{"compound": "pristine amorphous Al2O3 surface", "system": "reaction Al* + H(Me2amd)(g) → Al(Me2amd)* + H* (on O) (Me2amd = N,N'-dimethylacetamidinate) at a top Al atom (originally bonded to 3 O), 1.11 nm² surface cell", "method": "RPBE//r²SCAN+rVV10", "remark": "not checked against measurements; one patch of a glass that a learned potential made", "reaction energy for uptake of the ligand [eV]": -2.11}
{"compound": "α-AlF3(01-12) at its fivefold site", "system": "reaction Al* + NH3(g) → Al(NH3)* at a top Al atom (originally bonded to 5 F), 1.92 nm² cell", "method": "r²SCAN+rVV10", "remark": "not checked against measurements", "reaction energy for uptake of the ligand [eV]": -2.50}